Computed values

PBEsol on rescaled r2SCAN geometries run on AlN (space group #186), brittle cleavage along a (10-10) sheet of Ca solutes occupying Al lattice sites, wurtzite structure, 1.62 Ca per nm² or 1 per 4 primitive cells of the plane, neutral cell, cut between atomic planes 1.79 Å apart, with Al and N outermost on both sides (remark: not checked against measurements; may depend on the slab's thickness) finished: E_seg per Ca atom (bulk → relaxed cleavage surface, negative values weaken cohesion) = -3.17 eV, relative change in relaxed cleavage energy compared with the pristine crystal = -17.4 %, relaxed work of separation W_sep (both surfaces combined) = 3.87 J/m^2